First-principles data

formula, space group, case, method, mean phonon Γ/ω at 300 K (r2SCAN BTE) [%], "relative coherence contribution to the lattice thermal conductivity at 300 K (BTE, r2SCAN) [%]"
hexagonal Bi2NiZr6, P-62m, temperature: 300, Boltzmann equation in r²SCAN, 0.60, 2.00